| formula | space group | case | method | remark | surface energy [J/m²] |
|---|---|---|---|---|---|
| Li2Ba4SrGa2P4H2S2 | Pm | (102)-oriented surface | r2SCAN meta-GGA | - | 0.40 |
| HfZrO | P2_1/c | (010)-oriented surface | r2SCAN meta-GGA | - | 1.92 |
| BeGeF6 | R-3 | (01-12)-oriented surface | r2SCAN meta-GGA | - | 0.25 |
| Cr2N | P2_1/c | (012)-oriented surface | r2SCAN meta-GGA | - | 2.00 |
| K4HgGa12Sb4P6 | I-43m | (110)-oriented surface | r2SCAN meta-GGA | - | 0.53 |
| Hg2WO4 | C2/c | (22-1)-oriented surface | r2SCAN meta-GGA | - | 0.30 |
| HoB12 | Fm-3m | (110)-oriented surface | r2SCAN meta-GGA | - | 2.68 |
| Cs3PO4 | Pnma | (210)-oriented surface | r2SCAN meta-GGA | - | 0.29 |
| AuMo3Te3 | P6_3/m | (10-10)-oriented surface | r2SCAN+rVV10 | - | 0.25 |
| Rb4Zn9Sb14 | P23 | (110)-oriented surface | r2SCAN meta-GGA | perhaps lowered by a distortion | 0.32 |
| NdCrGeO5 | Pbam | (201)-oriented surface | r2SCAN meta-GGA | - | 1.44 |
| Na3BaCa3 | P-6m2 | (20-21)-oriented surface | r2SCAN meta-GGA | - | 0.38 |
| vacancy-ordered double perovskite Cs2TeBr6 | - | (331)-oriented surface | r2SCAN+rVV10 | - | 0.18 |
| Tl2MgNiAl10F36 | P-1 | (100)-oriented surface | r2SCAN meta-GGA | - | 0.89 |
| GaIrTeO6 | P42nm | (211) surface | r2SCAN meta-GGA | - | 1.20 |
| Ca2Pb3O8 | C2/m | (001) surface | r2SCAN meta-GGA | - | 0.43 |
| cubic Laves phase YCo2 | Fd-3m | (311) surface | r2SCAN meta-GGA | - | 1.48 |
| half-Heusler TaIrSn | - | (110)-oriented surface | r2SCAN+rVV10 | - | 2.57 |
| InPaO3 | Pm-3m | (110) surface | r2SCAN meta-GGA | perhaps lowered by a distortion | 0.66 |
| AgHgCdInS4 | Pc | (110)-oriented surface | r2SCAN+rVV10 | - | 0.40 |
| Zr5N4 | Cmmm | (010)-oriented surface | r2SCAN meta-GGA | - | 1.54 |
| AuAsTe | C2/c | (111)-oriented surface | r2SCAN+rVV10 | - | 0.53 |
| NaLa2BiSe2 | P-3m1 | (0001)-oriented surface | r2SCAN+rVV10 | - | 0.47 |
| chalcopyrite MgSiAs2 | - | (116)-oriented surface | r2SCAN+rVV10 | - | 0.97 |